Calculated properties

When H_i in amorphous InGaZnO4 with a low mass density of 5.53 g/cm³ (N = 168 atoms, sample 5, E_F − E_CBM = 0, with respect to ½H2) is calculated with r²SCAN (remark: a learned potential made the glass; not checked against measurements; includes a lasting rearrangement of the glass), the formation energy of the charge -1 defect at its most stable site as an OH group with two electrons trapped alongside is -0.22 eV.